Calculated properties

crystal; symmetry; functional; remark; ΔE_mix vs. Cm Ga2AlSb3 and Cm In2AlSb3 [meV/atom]
Al2Ga3InSb6; Cm, #8; AM05; doubtful: it includes the strain energy of another functional's geometry; 5.704